First-principles data

a-Hf0.72Si0.28O1.53N0.31 was studied in r2SCAN (remark: a learned potential made the glass), where its static dielectric constant equals 17.0.
Within r2SCAN, amorphous Ta61Zr22Mg17 oxide (remark: a learned potential made the glass) is found to have a static dielectric constant of 18.9.
a-In2O3-ZnO-Ga2O3 (28.4 mol% In2O3 and 20.9 mol% Ga2O3, balance ZnO) was studied in r2SCAN (remark: a learned potential made the glass), where its static dielectric constant equals 13.8.
a-SnO2-ZnO-GeO2 (molar ratio 64:22:14) was studied in r2SCAN (remark: a learned potential made the glass), where its static dielectric constant equals 15.8.
a-B2O3-SiO2-Al2O3 (molar ratio 48.9:47.3:3.8) was studied in r2SCAN (remark: a learned potential made the glass), where its static dielectric constant equals 3.69.
a-In2O3-ZnO-SnO2 (34.2 mol% ZnO and 28.8 mol% SnO2, balance In2O3) was studied in r2SCAN (remark: a learned potential made the glass), where its static dielectric constant equals 16.8.
Within r2SCAN, a-Al2O3-P2O5-SiO2-B2O3 (molar ratio 24.8:20:40:15.2) (remark: a learned potential made the glass) is found to have a static dielectric constant of 4.38.
Within r2SCAN, a-ZrO2-TiO2-HfO2-Y2O3 (molar ratio 38.9:29.2:23.8:8.1) (remark: a learned potential made the glass) is found to have a static dielectric constant of 22.5.
a-Ge47S33Te20 was studied in r2SCAN (remark: a learned potential made the glass), where its static dielectric constant equals 21.4.
a-In2O3-SnO2 (45 mol% SnO2, balance In2O3) was studied in r2SCAN (remark: a learned potential made the glass), where its static dielectric constant equals 15.0.
Within r2SCAN, a-HfO2-TiO2-SiO2-Ta2O5 (molar ratio 60.1:25.9:10.4:3.6) (remark: a learned potential made the glass) is found to have a static dielectric constant of 19.3.
Within r2SCAN, a-SiO2-Al2O3 (molar ratio 90.1:9.9) (remark: a learned potential made the glass) is found to have a static dielectric constant of 4.14.